First-principles data

- gas-phase formation of InBrCl₂ and BBr₂Cl from InCl₃ and BBr₃ via ligand exchange: r²SCAN-D4//ωB97X-D3(BJ) (remark: not checked against measurements) molar reaction enthalpy Δ_rH at T = 298 K -30.0 kJ mol⁻¹